First-principles data

Crystal & Symmetry & System & Functional & Remark & Result \\
\hline
Sr3NBi & Pm-3m & - & DFT (PBEsol) & doubtful: the gap is so narrow that the bands may be inverted & hole mass (harmonic mean over directions) 0.123 m_e \\
ordered WSe0.25S1.75 & Cm & under biaxial strain of -1% in the (100) plane & r²SCAN+D3(BJ) & - & hole mass (harmonic mean over directions) 0.712 m_e; energy relative to the unstrained cell 3.870 meV/atom; mean in-plane stress, positive in tension -3.243 GPa \\
SnSSe & - & two-dimensional (2D) nanosheet & DFT (PBEsol) & - & hole mass (harmonic mean over directions) 0.421 m_e \\
ordered In0.5Ga0.5Se & - & two-dimensional (2D) nanosheet & DFT (PBEsol) & - & hole mass (harmonic mean over directions) 3.518 m_e \\
BN (boron nitride) & P6_3/mmc & under biaxial strain of -0.5% in the (0001) plane & rVV10 & doubtful & hole mass (harmonic mean over directions) 1.159 m_e \\
ordered W0.5Mo0.5O3 & P4/n & - & TPSS & doubtful & hole mass (harmonic mean over directions) 1.792 m_e \\
rhombohedral K2Sn2O3 & - & - & DFT (PBEsol) & - & hole mass (harmonic mean over directions) 0.224 m_e \\
LaPb2NbO6 & Pmm2 & - & DFT (PBE) & - & hole mass (harmonic mean over directions) 1.000 m_e \\